Calculated properties

Q: What does DFT (PBE) give for the mercury zinc selenide HgZnSe2 (P3m1) ((0001)-plane biaxial strain: -0.8%)?
A: The calculated VBM–CBM gap is 0.0 eV.